compound, symmetry, system, theory, result, observed
Ni4AgCuSn2, P4/mmm, -, DFT (PBE), density of electronic states g(E) within roughly 0.2 eV on either side of the Fermi level 0.561 states/eV per atom, -
GeHf5N8, I-4, -, mBJ, hole effective mass (harmonic mean over directions) 1.721 m0, -
TiHfO4, Cmmm, "+1.6% biaxial strain in the (001) plane, other dimensions held", hybrid DFT (HSE06), theoretical direct band gap 3.787 eV, -
anatase (titanium(IV) oxide), -, (001)-plane biaxial strain: +3%, hybrid DFT (HSE06), theoretical direct band gap 3.845 eV, "unstrained TiO2 (anatase, I41/amd): smallest direct gap 3.5 eV"